DFT-PBEsol gives tetragonal Fe6 Ge1 Sn1 in P4/mmm (remark: without LO-TO splitting) a highest phonon wavenumber at q = 0 (without LO–TO splitting) of 277 1/cm.
SevenNet-0 (machine-learned potential) gives trigonal C1 Ta1 Zr1 in P31m a G<sub>H</sub> of 52.14 GPa, a Hill Young's modulus E<sub>H</sub> of 144.6 GPa, a second-order elastic constant C<sub>11</sub> of 278.2 GPa, a second-order elastic constant C<sub>12</sub> of 178.0 GPa, a second-order elastic constant C<sub>13</sub> of 184.6 GPa and a second-order elastic constant C<sub>33</sub> of 267.6 GPa.
DFT (LDA) gives orthorhombic Hf3 N4 Ru1 in Cmmm (remark: doubtful: it relaxed to a cell whose proportions differ from the given one's by over 8%) an average volume per atom of 10.8 A^3/atom.
PBEsol+DMFT predicts that cubic As1 Co1 Zr1 in F-43m has a calculated energy gap of 1.03 eV.
DFT-r2SCAN gives AlInGa4P2Sb4 in Cm an E<sub>form</sub> of -0.23 eV/atom.
DFT-r2SCAN predicts that orthorhombic O4 Sb1 W1 in Pnc2 has a calculated density of 6.725 g/cm³ and a c-axis length of 5.493 Å.
DFT (LDA) predicts that LiNbO3-type zinc metatitanate in R3c (biaxial ε<sub>∥</sub> = -3%, (0001) plane) has an average volume per atom of 9.6 A^3/atom.
DFT-PBEsol gives hexagonal Ge2 Ni3 Ru3 Si1 in P-62m an E<sub>form</sub> of -0.37 eV/atom.
TASK gives monoclinic Ba2 Pb1 Se4 Sr1 in P2/m (+2.25% (001) biaxial strain, out-of-plane dimension fixed) a calculated smallest direct gap of 3.415 eV.
DFT (LDA) gives Pt3Ag5 in R-3m (remark: doubtful) a mean density of states in a window of roughly ±0.2 eV centred on E<sub>F</sub> of 0.393 states/eV per atom.
PBEsol on HSE06 bands+SOC gives wurtzite ZnO in P63mc (+6.75% shear strain between [0001] and [1-100]) an orientation-averaged electron mobility at 300 K of 338.0 cm²/(V s). When unstrained ZnO (adamantine, P63mc) is measured, the electron mobility is 200 cm²/(V s) (300 K, Hall mobility).
DFT-r2SCAN gives orthorhombic C2 Ge1 Si9 in Pmm2 an average volume per atom of 16.5 A^3/atom.